{"formula": "a shorted capacitor of polar (Pca21) Hf0.5Zr0.5O2 (001) between Ti-ended TiN(111) electrodes", "case": "8 cation planes thick, ordered alloy, rock-salt TiN strained to fit the film, abrupt single-domain model, polarization counted from cubic fluorite, polarized from bottom to top, with one O vacancy between cation planes 7 and 8 from the bottom, on a site that is threefold in the bulk, one per 79 Å², neutral cell", "xc": "LDA on r2SCAN+rVV10 geometries", "remark": "not checked against measurements; the film became distorted at an interface", "vacancy formation energy (relative to O2 at 0 K, uncorrected) [eV]": 6.09}
{"formula": "orthorhombic (Pca2_1) Hf0.5Zr0.5O2(111) ferroelectric capacitor with Ru(0001) electrodes at zero bias", "case": "6 cation planes thick, ordered alloy, hcp Ru strained to fit the film, abrupt single-domain model, polarization counted from cubic fluorite, polarized from bottom to top, with one O vacancy just above cation plane 4 from the bottom (by its place in the cubic fluorite), on a site that is threefold in the bulk, one per 45 Å², neutral cell", "xc": "spin-polarized r2SCAN+rVV10 on geometries relaxed without spin", "remark": "not checked against measurements; an energy is sensitive to spin", "vacancy formation energy (relative to O2 at 0 K, uncorrected) [eV]": 6.34}